Simulation summary

Crystal & System & Method & Remark & Result \\
\hline
isolated neutral K–Te atom pair & lowest-energy state found, with respect to the isolated atoms & scalar-relativistic ωB97M-V & not checked against measurements & V(r = 2 Å) 3.870 eV; V(r = 2.2 Å) 0.886 eV; V(r = 2.4 Å) -0.730 eV; V(r = 2.6 Å) -1.553 eV \\
an isolated pair of neutral C and Ar atoms & lowest electronic state found, relative to the separate atoms & scalar-relativistic LDA & not checked against measurements & V(r = 2.4 Å) -0.322 eV \\